Compound; Symmetry; System; Theory; Surface energy σ [J/m2]
BaAgGa3; I4mm; (100) surface, 9.0 Å film; r2SCAN; 0.7